DFT results

GGA-PBEsol gives B11 TiCu (-0.5% biaxial strain in the (100) plane) a calculated band gap of 0.00 eV.
rigid-ion Morse (force field) predicts that SnSiO4 in Pnc2 has a shear modulus (Hill average) of 106.6 GPa, a Young's modulus (Hill average) of 265.9 GPa, a Poisson's ratio (Hill average) of 0.247, a longitudinal speed of sound in a polycrystal of 7.568 km/s, a transverse speed of sound in a polycrystal of 4.386 km/s and an elastic Debye temperature of 661.2 K.
GGA-PBE gives Ge3Si2 in R3m (-1.6% biaxial strain in the (0001) plane) a volume of 21.7 Å³/atom.
r²SCAN predicts that RhCu in #187 (remark: doubtful: it includes the strain energy of another functional's geometry) has a formation energy of 0.09 eV/atom.
PET-MAD-S 1.6 (machine-learned potential) gives BaSbBr in #43 a formation energy of -1.22 eV/atom.
r2SCAN+D4 gives MgGaAlSe4 in #82 a hole mass (harmonic mean over directions) of 0.679 m_e.
DFT-LDA predicts that tellurium in #221 has a density of states within about 0.4 eV of the Fermi level of 0.548 states/eV per atom.
GGA-PBEsol predicts that aluminum selenide in #146 (remark: without LO-TO splitting) has a highest zone-center phonon of 455 cm-1.